First-principles data

Task: estimate the optB86b-vdW result for the (11-20) surface of CdZnSSe in R3m (12.0 Å film).
Answer: conduction band minimum below the vacuum level 4.34 eV

Task: estimate the DFT (r2SCAN) result for a (10-10) slab of trigonal Mg2SnS3 in No. 164 (film thickness 9.8 Å).
Answer: conduction band minimum below the vacuum level 3.00 eV

Q: What does revPBE give for the (010) surface of Li2TiO3 in C2/c (12.8 Å film)?
A: The conduction band minimum below the vacuum level is 4.21 eV.

Task: estimate the DFT (PBE) result for a (11-20) slab of wurtzite MgTe (film thickness 6.9 Å).
Answer: conduction band minimum below the vacuum level 3.13 eV

Task: estimate the DFT (PBEsol) result for the (11-20) surface of Ga2NP in P3m1 (5.3 Å film).
Answer: conduction band minimum below the vacuum level 4.41 eV

Q: What does DFT (PBE) give for a (11-20) slab of trigonal Ge5Si in No. 156 (4.0 Å slab, dangling bonds saturated with H)?
A: The conduction band minimum below the vacuum level is 3.09 eV.

Task: estimate the revTPSS result for a (110) slab of orthorhombic ordered Ge0.5Si0.5O2 in No. 20 (film thickness 15.0 Å).
Answer: conduction band minimum below the vacuum level 3.87 eV

Q: What does HSE06@PBE give for a sheet of InGaSe2 in P63mc (2 layers) (remark: doubtful)?
A: The conduction band minimum below the vacuum level is 4.09 eV.

Q: What does HSE06@PBE give for a two-dimensional structure of monoclinic BiSbSeTe2 in No. 12 (2-layer stack)?
A: The conduction band minimum below the vacuum level is 4.30 eV.

Q: What does hybrid DFT (HSE06) give for neutral antisite Sn on the S sublattice in a sheet of SnS2 (36 atoms per supercell) (remark: doubtful)?
A: The conduction band minimum below the vacuum level is 5.16 eV.

Task: estimate the DFT (r2SCAN) result for a (0001) slab of trigonal Te (film thickness 6.0 Å).
Answer: conduction band minimum below the vacuum level 4.81 eV
Experimentally, Te (hexagonal, P3121) has an electron affinity of 4.44 eV.

Task: estimate the DFT (LDA) result for a sheet of Zn2PI in R3m (2 layers) (remark: doubtful).
Answer: conduction band minimum below the vacuum level 3.80 eV

Q: What does revTPSS give for a two-dimensional structure of monoclinic Sn2GeSe6 in No. 12 (1-layer slab)?
A: The conduction band minimum below the vacuum level is 5.46 eV.

Q: What does optB88-vdW give for a sheet of MoSSe in Imm2 (2 layers)?
A: The conduction band minimum below the vacuum level is 4.27 eV.

Q: What does PW91 give for a two-dimensional structure of monoclinic HfPtS4 in No. 10 (2-layer stack) (remark: doubtful: the cells may differ in a second way, such as a distortion that only some of them made, so their differences needn't come from the stated change)?
A: The conduction band minimum below the vacuum level is 5.24 eV.

Q: What does DFT (PBEsol) give for the (110) surface of chalcopyrite AgGaSe2 in I-42d (4.2 Å film)?
A: The conduction band minimum below the vacuum level is 3.79 eV.

Task: estimate the DFT (PBEsol) result for the (010) surface of lautite (CuAsS) in Pnma (5.6 Å film).
Answer: conduction band minimum below the vacuum level 4.08 eV

Q: What does rSCAN give for a two-dimensional structure of trigonal Ge2Sb2Se5 in No. 164 (2-layer stack)?
A: The conduction band minimum below the vacuum level is 4.62 eV.

Q: What does hybrid DFT (HSE06) give for a (010) slab of monoclinic ordered Ge0.25Si0.75 in No. 11 (7.8 Å slab, dangling bonds saturated with H)?
A: The conduction band minimum below the vacuum level is 2.91 eV.

Task: estimate the DFT (r2SCAN) result for a two-dimensional structure of monoclinic NbS2Cl2 in No. 12 (1-layer slab).
Answer: conduction band minimum below the vacuum level 4.00 eV

Task: estimate the DFT (LDA) result for a sheet of Ge2SSe in P21/m (1 layer).
Answer: conduction band minimum below the vacuum level 3.49 eV

Q: What does DFT (PBE) give for a (110) slab of zinc blende SnC (9.0 Å slab, dangling bonds saturated with H)?
A: The conduction band minimum below the vacuum level is 2.82 eV.

Q: What does PBE+D3(BJ) give for a two-dimensional structure of rhombohedral Sb2S3 in No. 166 (2-layer stack)?
A: The conduction band minimum below the vacuum level is 5.11 eV.

Q: What does PBE+D3 give for a (0001) slab of beta-Si3N4 in No. 176 (film thickness 7.3 Å)?
A: The conduction band minimum below the vacuum level is 3.87 eV.
Experiment gives Si3N4 (amorphous) an electron affinity of 2 eV.

Task: estimate the hybrid DFT (HSE06) result for a thin (101)-oriented layer of GeO2 (roughly 7 Å in thickness, outermost O sites occupied by Se).
Answer: conduction band minimum below the vacuum level 4.35 eV

Q: What does vdW-DF2 give for a (11-20) slab of trigonal Sc3C2F in No. 164 (film thickness 6.6 Å)?
A: The conduction band minimum below the vacuum level is 2.27 eV.

Task: estimate the DFT (PBE) result for a (110) slab of cubic CsKMnH6 in No. 216 (film thickness 12.0 Å).
Answer: conduction band minimum below the vacuum level 2.86 eV

Q: What does DFT (PBE) give for a (11-20) slab of rhombohedral ordered Sn0.5Ge0.5S0.5Te0.5 in No. 160 (film thickness 6.2 Å)?
A: The conduction band minimum below the vacuum level is 4.05 eV.

Task: estimate the DFT (PBEsol) result for a (110) slab of orthorhombic SiO2 in No. 20 (film thickness 13.1 Å).
Answer: conduction band minimum below the vacuum level 4.85 eV
In experiments on SiO2 (amorphous), the electron affinity is 0.9 eV (298 K).

Task: estimate the DFT (PBE) result for a (11-20) slab of rhombohedral ordered AlP0.5As0.5 in No. 160 (film thickness 5.9 Å).
Answer: conduction band minimum below the vacuum level 5.17 eV

Task: estimate the optB88-vdW result for the (010) surface of In3GaAs2Sb2 in Cm (6.6 Å film).
Answer: conduction band minimum below the vacuum level 4.42 eV

Task: estimate the DFT (r2SCAN) result for a (11-20) slab of rhombohedral ordered In0.4Ga0.4Al0.2P in No. 160 (film thickness 6.0 Å).
Answer: conduction band minimum below the vacuum level 4.84 eV